Computed values

Formula; Space group; System; Method; Mean distance to the nearest neighbour [Å]; Distance between the film's outermost nuclei [Å]; Shortest distance between two atoms [Å]
hafnium zirconium nitride (HfZr2N); No. 71; (010) slab, d_slab = 4.4 Å; DFT (r2SCAN); 2.253; 2.528; 2.237